DFT results

Crystal  System  Theory  Remark  Bader charge of that O [e]
interstitial O in a-InGaZnO4 at a reduced density of 5.24 g/cm³  defect charge -1, one O–Zn bond (2.12 Å) and two O–In bonds (2.22, 2.40 Å)  r2SCAN meta-GGA  a learned potential made the glass  -0.85